Simulation summary

Q: What does B2GP-PLYP-D3(BJ)//ωB97X-D3(BJ) give for the gas-phase dissociative electron attachment e⁻ + AsH2(OH) → AsH2⁻ + OH (remark: not checked against measurements)?
A: The thermochemical threshold energy at 0 K is 2.10 eV.

Q: What does DD-r2SCAN give for As on O's site in monoclinic HfO2 in P21/c (in its lowest form at each charge) (remark: not checked against measurements)?
A: The transition level above valence band (+1/-1) is 3.95 eV, the pressure coefficient of the transition level's height above the valence band (+1/-1) is -5 meV/GPa and the pressure coefficient of the transition level's depth below the conduction band (+1/-1) is 12 meV/GPa.

Task: estimate the rev-vdW-DF2 result for an ordered monolayer of the carboxylic acid C5H10O2 (R-COOH → RCOO* + ½ H2, R = butyl) on bare Mo(110) (4.77 molecules per nm², 1 per cell) (remark: a carboxylate has bent over, and binds through its carbon too).
Answer: number of gauche bonds in the tails 0 per cell, mean number of bonds to the surface 6 per molecule, mean bond length from the molecule's O to the surface's Mo 2.17 Å and mean bond length from the molecule's C to the surface's Mo 2.45 Å

Task: estimate the r2SCAN+rVV10 on rev-vdW-DF2 geometries result for an ordered monolayer of the phosphonic acid C6H7O3P (R-PO(OH)2 → RPO3* + H2, R = phenyl) on bare TiN(100) (remark: this kind of calculation missed its lab check).
Answer: packing density with the lowest energy per molecule (out of 3.2, 3.74 and 4.48) 3.20 molecules/nm²

Task: estimate the ωB97X-D3(BJ) result for gaseous MoCpCl2⁺ (triplet, cation of: dichloro(cyclopentadienyl)molybdenum).
Answer: shortest Mo-C distance (center to ligand) 2.273 Å, longest Mo-C distance (center to ligand) 2.331 Å, Mo-Cl distance (center to ligand) 2.210 Å, Cl-Mo-Cl angle 117 degrees, smallest Cl-Mo-Cp angle 120 degrees and largest Cl-Mo-Cp angle 123 degrees

Q: What does r2SCAN give for an O atom (bonded to 2 In, 1 Ga and 1 Zn; 2.53 Å from the defect) at an O vacancy holding two H (charge +2; as one H on metal and a hydroxyl; the missing O was bonded to 2 In and 2 Ga; nearest metals Ga at 1.8 Å, In at 2.0 Å, Ga at 2.4 Å, In at 2.6 Å and In at 3.7 Å) in amorphous InGaZnO4 (cooled at 270 K/ps) (remark: such values missed their lab check; a learned potential made the glass)?
A: The quadrupole coupling C_Q of ¹⁷O is 4.31 MHz and the field-gradient asymmetry η is 0.40.

Q: What does r2SCAN with HSE06 band edges give for the point defect C_i in B-Nb2O5 in No. 15 (with the pure elements as reservoirs) (remark: a lower state may be missing; not checked against measurements)?
A: The formation energy with Fermi level in mid gap is -1.47 eV and the most stable charge with Fermi level in mid gap is 4 e.

Q: What does rev-vdW-DF2//r2SCAN+rVV10 give for the reaction O-[C4H11Si]* + MoCl5 → O-MoCl4* + [C4H11Si]Cl at a full inhibitor layer of butylsilane (bound by SiH3(nBu) + H* → SiC4H11* + H2; 2.7 per nm²) on amorphous Al2O3 with 7.2×10¹⁴ OH/cm² (1.11 nm² cell) (remark: not checked against measurements; one patch of a glass that a learned potential made; the slab has a lower form)?
A: The reaction energy (from the separated reactants to the adsorbed products) is -0.82 eV.

Task: estimate the r2SCAN+rVV10 result for the reaction SiF4(g) → SiF3* + F* (dissociative adsorption; SiF3 goes to the C atom and F to the Si atom) at an atom of a step's edge and a top atom bonded to it (bare C and bare Si) on 4H-SiC(0001) with single-bilayer steps and hydrogen passivation everywhere but the reaction site (2.62 nm² cell).
Answer: length of the new Si-C bond in the product 1.87 Å and length of the new F-Si bond in the product 1.61 Å

Task: estimate the rev-vdW-DF2 result for the elementary step cyclo[CH(SiH3)CHCHCHCH]_ads → Cp_ads + SiH3_ads at the cobalt/silicon-terminated CoSi2(110) surface (remark: this method missed its lab check; it probably has a faster way to split).
Answer: activation barrier from the adsorbed reactant 1.98 eV and energy of the transition state relative to the gas-phase reactant 0.56 eV

Q: What does r2SCAN+rVV10 give for the etch step (*O)3SiH + HF(g) + NH3(g) → (*O)2SiHF + *OH + NH3(g) (HF breaking the Si-O back bond, with NH3 as the proton's relay) on α-cristobalite SiO2(101) with 4.9 Si-H per nm² (1.63 nm² cell) (remark: the saddle covers only a later part of the step)?
A: The zero-point correction to the activation barrier (from the adsorbed state) is -0.02 eV and the zero-point correction to the transition-state energy (relative to the separated reactants) is 0.13 eV.

Q: What does rev-vdW-DF2 on r2SCAN+rVV10 geometries give for Fe adatom on free-standing O-doped 1H-MoTe2 monolayer (one upper-face Te replaced by O) (remark: the same calculation in r2SCAN+rVV10 missed its lab check)?
A: The binding energy (at its deepest site, against the free atom, positive if bound) is 2.91 eV, the energy relative to the free atom (at the transition state for passing through) is -1.88 eV, the energy relative to an adatom on the pristine sheet (at its deepest site) is -1.43 eV and the energy relative to an adatom on the pristine sheet (at the transition state for passing through) is -0.39 eV.

Q: What does scalar-relativistic PBE0 give for an isolated pair of neutral Mg and Pd atoms (lowest electronic state found, relative to the separate atoms) (remark: not checked against measurements)?
A: The interaction energy (1.1 Å apart) is 58.82 eV, the interaction energy (1.2 Å apart) is 36.76 eV, the interaction energy (1.3 Å apart) is 22.81 eV, the interaction energy (1.4 Å apart) is 14.00 eV, the interaction energy (1.5 Å apart) is 8.383 eV and the interaction energy (1.6 Å apart) is 4.750 eV.

Q: What does HSE06 give for the point defect Zn_i in diamond cubic Si (in its lowest form at each charge)?
A: The change in formation energy at a hydrostatic volume change of -1.5% (charge +2, Fermi level at the valence band top) is 104 meV, the change in formation energy at a hydrostatic volume change of +1.5% (charge +2, Fermi level at the valence band top) is -100 meV, the change in formation energy at -2% biaxial strain in the (001) plane (charge +2, Fermi level at the valence band top) is 363 meV, the change in formation energy at +2% biaxial strain in the (001) plane (charge +2, Fermi level at the valence band top) is 165 meV, the change in formation energy at -1% strain under uniaxial stress along [110] (charge +2, Fermi level at the valence band top) is 187 meV and the change in formation energy at +1% strain under uniaxial stress along [110] (charge +2, Fermi level at the valence band top) is 39 meV.

Q: What does ωB97M-V/SMD//B3LYP-D4 with 12 explicit outer waters and a learned potential's vibrations give for the aqueous conversion of [Hf(C2O4)(OH)2(H2O)3] (pentagonal bipyramidal, singlet, ligand bound by 2 carboxyl O) to [Hf(C2O4)(OH)2(H2O)4] (dodecahedral, singlet, ligand bound by 2 carboxyl O) (balanced by liquid water; ligand, in any protonation state: oxalate) (remark: not checked against measurements; unsure by about 10 kJ/mol)?
A: The standard Gibbs energy change at 25 °C is 15.0 kJ/mol.

Q: What does r2SCAN+rVV10//rev-vdW-DF2 give for O2 on the mixed hafnium/nitrogen-terminated HfN (100) surface (remark: the same calculation in rev-vdW-DF2 missed its lab check; the program warned about an electronic state)?
A: The adsorption energy (negative if bound) is -4.48 eV and the formation energy (against H2O(g) and H2(g)) is 0.49 eV.